With r2SCAN molecular dynamics, we obtain for a recoiling Te atom in Sb2Te3 (tetradymite structure, bonded to 3 Sb, 140-atom cell at 0 K, at r2SCAN+rVV10's lattice, kicked about 3° off the line of one of its bonds, away from that neighbour, 86° from pointing at a bonded neighbour, 122° from the c axis, on a line that passes 1.2 Å from the Te atom 3.7 Å ahead, one trajectory after a recoil of 11.9 eV) a primary knock-on atom (PKA) kinetic energy Ek at a simulation time of 885.47 fs of 0.15 eV. Calculations on the Al PKA in aluminum antimonide [F4̄3m, cubic] (PKA bonded to 4 Sb, 144-atom supercell, T = 0 K, recoil about 3° off [111] and 3° from the direction to a bonded neighbor, impact parameter 0.1 Å with the Sb atom 2.7 Å ahead, single trajectory at a PKA energy of 13.1 eV) with r2SCAN molecular dynamics yield a primary knock-on atom (PKA) kinetic energy Ek at a simulation time of 3.5 fs of 12.44 eV, a primary knock-on atom (PKA) kinetic energy Ek at a simulation time of 4.69 fs of 11.80 eV, a primary knock-on atom (PKA) kinetic energy Ek at a simulation time of 7.2 fs of 9.47 eV, a primary knock-on atom (PKA) kinetic energy Ek at a simulation time of 11.94 fs of 2.33 eV, a primary knock-on atom (PKA) kinetic energy Ek at a simulation time of 15.8 fs of 0.18 eV and a primary knock-on atom (PKA) kinetic energy Ek at a simulation time of 24.23 fs of 5.72 eV.